## cobalt silicide CoSi (space group P2₁3, No. 198), self-supporting film (orientation (100), thickness 1.31 nm), 24 atomic layers, both faces Co/Si-terminated and cut 0.87 Å above the next Co/Si layer, 300 K, current along the less conductive in-plane <100> axis
PBEsol + non-self-consistent spin-orbit coupling on rescaled r2SCAN geometries results
remark: not checked against measurements; functionals differ widely on its moments
Sharvin conductance per unit width with EF shifted by -0.2 eV: 4.16 G₀/nm
Sharvin conductance per unit width with EF shifted by -0.1 eV: 3.37 G₀/nm
Sharvin conductance per unit width with EF shifted by +0.1 eV: 4.65 G₀/nm
Sharvin conductance per unit width with EF shifted by +0.2 eV: 3.54 G₀/nm